DFT-r2SCAN predicts that HfIr2Si2 [I4/mmm] has an unscreened Drude plasma frequency ħω_p of 5.23 eV, a smallest principal Drude plasma energy ħω_p of 4.59 eV, a ħω of the lowest plasmon of 19.65 eV, a Q_LSP (−ε′/ε″) at 633 nm of 0.04, an opaque-surface solar absorptance α_sol of 45 % and a visible light transmittance of a 10 nm film of 31 %.

DFT-r2SCAN gives SrPdAu [No. 74] an unscreened Drude plasma frequency ħω_p of 3.78 eV, a smallest principal Drude plasma energy ħω_p of 3.46 eV, a ħω of the lowest plasmon of 21.61 eV, a Q_LSP (−ε′/ε″) at 633 nm of 0.32, an opaque-surface solar absorptance α_sol of 39 % and a visible light transmittance of a 10 nm film of 29 %.

DFT-r2SCAN gives Mg2InGa8 [No. 123] an unscreened Drude plasma frequency ħω_p of 7.83 eV, a smallest principal Drude plasma energy ħω_p of 6.92 eV, a ħω of the lowest plasmon of 13.25 eV, a Q_LSP (−ε′/ε″) at 633 nm of 1.4, an opaque-surface solar absorptance α_sol of 15 % and a visible light transmittance of a 10 nm film of 10 %.

DFT-r2SCAN gives LaIr [P63/mmc] an unscreened Drude plasma frequency ħω_p of 3.29 eV, a smallest principal Drude plasma energy ħω_p of 3.15 eV, a ħω of the lowest plasmon of 9.79 eV, an opaque-surface solar absorptance α_sol of 51 %, a visible light transmittance of a 10 nm film of 25 % and a width of the photon-energy range with hyperbolic dispersion of 0.00 eV.

r²SCAN+rVV10 predicts that Ba2RhPd3Bi4 [No. 115] has an unscreened Drude plasma frequency ħω_p of 4.04 eV, a smallest principal Drude plasma energy ħω_p of 1.38 eV, a ħω of the lowest plasmon of 10.64 eV, a Q_LSP (−ε′/ε″) at 633 nm of 0.33, an opaque-surface solar absorptance α_sol of 44 % and a visible light transmittance of a 10 nm film of 47 %.

DFT-r2SCAN predicts that Sr2In2Sn [No. 12] has an unscreened Drude plasma frequency ħω_p of 2.60 eV, a smallest principal Drude plasma energy ħω_p of 1.23 eV, a ħω of the lowest plasmon of 10.78 eV, an opaque-surface solar absorptance α_sol of 50 %, a visible light transmittance of a 10 nm film of 26 % and a width of the photon-energy range with hyperbolic dispersion of 0.32 eV.

DFT-r2SCAN gives Nb2PdGa [No. 123] an unscreened Drude plasma frequency ħω_p of 5.97 eV, a smallest principal Drude plasma energy ħω_p of 4.74 eV, a ħω of the lowest plasmon of 16.65 eV, a Q_LSP (−ε′/ε″) at 633 nm of 0.46, an opaque-surface solar absorptance α_sol of 34 % and a visible light transmittance of a 10 nm film of 24 %.

DFT-r2SCAN predicts that ordered ScAs0.5P0.5 [No. 194] has an unscreened Drude plasma frequency ħω_p of 2.36 eV, a smallest principal Drude plasma energy ħω_p of 2.08 eV, a ħω of the lowest plasmon of 17.42 eV, an opaque-surface solar absorptance α_sol of 59 %, a visible light transmittance of a 10 nm film of 33 % and a width of the photon-energy range with hyperbolic dispersion of 0.00 eV.